First-principles data

A surface Zn atom (bonded to 3 O, and to N of the adsorbate; 0.1 Å above the adsorbate-free surface's top heavy atom; one of 2 alike) beside the adsorbed product of the step Sn(NMe2)4 → Sn(NMe2)3* + NMe2* on pristine wurtzite ZnO(10$\bar{1}$0) (surface coverage 0.75 nm⁻²) was studied in HSE06 ΔSCF on r²SCAN+rVV10 geometries (remark: its lab check passed, but had no case like this; the product may have lower forms), where its binding energy offset of the zinc 2p3/2 photoemission peak from the substrate's own peak equals -0.08 eV.